First-principles data

r2SCAN+rVV10 predicts that La4SiTeSe2 in P2/m has an electronic density of states N(E<sub>F</sub>) with SO coupling of 0.40 per eV per atom.

r2SCAN+rVV10 gives Rb<sub>3</sub>YBi<sub>2</sub>S<sub>6</sub> in C2/m, monoclinic a S 3p electron count per atom (filled states) of 4.9 and a normalized first moment of the occupied S 3p projected density of states about the VBM of -1.68 eV.

r2SCAN+rVV10 shifted to the HSE06 gap predicts that CdSn<sub>2</sub>S<sub>3</sub> in Imm2, orthorhombic has a refractive index n along [100] at λ = 589 nm of 3.57, a refractive index along the b axis at 589 nm of 3.90 and a n (E ∥ c, λ = 589 nm) of 3.71.

r2SCAN gives Mg<sub>2</sub>Co<sub>5</sub>P<sub>3</sub> in Cmc2<sub>1</sub>, orthorhombic a PDOS(E<sub>F</sub>) of cobalt 3d orbitals per eV per atom of Co of 0.42 and a PDOS(E<sub>F</sub>) of phosphorus 3p orbitals per eV per atom of P of 0.16.

r2SCAN+rVV10 gives caustic soda (NaOH) in P2<sub>1</sub>/m, monoclinic a m<sub>h</sub>* (∥ b) of 0.88 m_0, a hole effective mass at 12° from the normal to the ab plane of 4.9 m_0 and a m<sub>h</sub> at 12° to [100] of 24 m_0.

r2SCAN+rVV10 gives BiCu2AlSe4 in I-42m a Se-site V<sub>zz</sub> of -8.77 ×10²¹ V/m² and a Se-site field-gradient asymmetry parameter of 0.96.

r2SCAN predicts that SrRhGeN in P4/nmm, tetragonal has a Sr-site V<sub>zz</sub> of -0.86 ×10²¹ V/m², a Sr-site field-gradient asymmetry parameter of 0.00, a Sr quadrupolar coupling magnitude of 6.36 MHz, a position of the highest-frequency peak in the strontium NQR spectrum of 1.06 MHz, a Rh-site V<sub>zz</sub> of 8.50 ×10²¹ V/m² and a Rh-site field-gradient asymmetry parameter of 0.00.

r2SCAN+rVV10 predicts that C10H10Br4 in P21/c has an energy separation between the two highest valence bands of 0.00 eV.

r2SCAN+rVV10 gives C<sub>7</sub>H<sub>4</sub>ONBr in P2<sub>1</sub>, monoclinic an electron density-of-states effective mass of 8.9 m_0, an effective density of states in the conduction band at 300 K of 6.7e+20 cm^-3, an E<sub>CB2</sub> − E<sub>CB1</sub> of 0.00 eV, a hole effective mass m<sub>p</sub>* of 15 m_0, a density-of-states mass m<sub>d</sub>* for holes of 16 m_0 and a 300 K effective density of valence-band states N<sub>V</sub> of 1.5e+21 cm^-3.

r2SCAN predicts that lithium lanthanum double tungstate (LiLaW<sub>2</sub>O<sub>8</sub>) in P-1, triclinic has a mean Bader effective charge Q<sub>B</sub> of Li of 0.91 e, a mean Bader effective charge Q<sub>B</sub> of La of 2.31 e, a mean Bader effective charge Q<sub>B</sub> of W of 3.08 e and a mean Bader effective charge Q<sub>B</sub> of O of -1.17 e.

r2SCAN predicts that Cu<sub>2</sub>InGaS<sub>4</sub> in I-4, tetragonal has a K/μ of 2.45, a longitudinal speed of sound of 5.16 km s⁻¹, a transverse sound velocity of 2.65 km s⁻¹, a Debye-averaged speed of sound of 2.97 km s⁻¹, a T<sub>D</sub> of 326 K and a glass limit of κ<sub>lat</sub> of 0.79 W/(m K).

r2SCAN predicts that BaZnSi in P-6m2, hexagonal has a mean Bader effective charge Q<sub>B</sub> of Ba of 1.25 e, a mean Bader effective charge Q<sub>B</sub> of Zn of -0.17 e and a mean Bader effective charge Q<sub>B</sub> of Si of -1.08 e.

r2SCAN+rVV10 predicts that AgSnTeSe<sub>4</sub> in Imma, orthorhombic has an Ag 4d electron count per atom (filled states) of 9.8, an occupied Ag 4d band center relative to the Fermi level of -4.36 eV, a Sn 5s electron count per atom (filled states) of 1.5, an occupied Sn 5s band center relative to the Fermi level of -7.38 eV, a Sn 5p electron count per atom (filled states) of 2.0 and a Te 5s electron count per atom (filled states) of 2.0.

r2SCAN+U gives Pb2CoNpO8 in Cmmm a Np 6d electron count per atom (filled states) of 1.6, a normalized first moment of the occupied Np 6d projected density of states about the VBM of -3.69 eV, a Np 5f electron count per atom (filled states) of 3.5, a normalized first moment of the occupied Np 5f projected density of states about the VBM of -1.76 eV, an O 2p electron count per atom (filled states) of 4.8 and a normalized first moment of the occupied O 2p projected density of states about the VBM of -2.53 eV.

HSE06 predicts that LaCeO<sub>2</sub>Cl<sub>2</sub> in P4mm, tetragonal has a calculated smallest valence-to-conduction band separation at the same k-point of 3.48 eV.

r2SCAN+rVV10 predicts that C<sub>14</sub>H<sub>14</sub>O<sub>2</sub>S<sub>2</sub> in C2/c, monoclinic has a m<sub>h</sub> at 2° to [100] of 1.9 m_0, a m<sub>h</sub>* (∥ b) of 6.4 m_0 and a hole effective mass at 2° from the normal to the ab plane of 14 m_0.

r2SCAN predicts that Sc2CoIn in P4/mmm has a bulk modulus B of 85 GPa.

r2SCAN gives MgZnGa<sub>6</sub> in P4/mmm, tetragonal a Zn 3d electron count per atom (filled states) of 9.9, an occupied Zn 3d band center relative to the Fermi level of -8.03 eV, a Ga 4s electron count per atom (filled states) of 1.2, an occupied Ga 4s band center relative to the Fermi level of -6.38 eV, a Ga 4p electron count per atom (filled states) of 2.3 and an occupied Ga 4p band center relative to the Fermi level of -4.00 eV.

r2SCAN+U gives NiMnO<sub>2</sub>(OH) in Cmc2<sub>1</sub>, orthorhombic an avg. spin mag. moment per Ni (own + induced) of 2 Bohr magnetons and an avg. spin mag. moment per Mn (own + induced) of 4 Bohr magnetons.

r2SCAN gives copper(I) tetracyanoborate (CuBC<sub>4</sub>N<sub>4</sub>) in P-43m, cubic a slope of E<sub>g</sub> versus pressure of 33.7 meV/GPa, a calculated band-gap deformation potential dE_g/d ln V of -2.31 eV, a calculated change in the smallest direct energy gap per unit volumetric strain of -2.42 eV and a bulk modulus (K) of 68.3 GPa.

r2SCAN+rVV10 gives tetrachlorosilane (SiCl<sub>4</sub>) in P2<sub>1</sub>/c, monoclinic a closest Si–Cl contact distance of 2.02 Å.

r2SCAN gives Y<sub>2</sub>Au<sub>4</sub>InAl<sub>3</sub> in P-4m2, tetragonal a mean Y Bader volume of 16.8 Å³, a mean Au Bader volume of 30.5 Å³, a mean In Bader volume of 20.0 Å³ and a mean Al Bader volume of 9.1 Å³.

r2SCAN+rVV10 gives Rb<sub>2</sub>PbSn<sub>2</sub>S<sub>4</sub> in C2/m, monoclinic a formation enthalpy of -0.86 eV per atom.

r2SCAN+rVV10 gives BaZnS<sub>2</sub> in Pnma, orthorhombic a Ba 5p electron count per atom (filled states) of 6.0, a normalized first moment of the occupied Ba 5p projected density of states about the VBM of -12.12 eV, a Zn 3d electron count per atom (filled states) of 10, a normalized first moment of the occupied Zn 3d projected density of states about the VBM of -6.36 eV, a S 3p electron count per atom (filled states) of 5.4 and a normalized first moment of the occupied S 3p projected density of states about the VBM of -1.94 eV.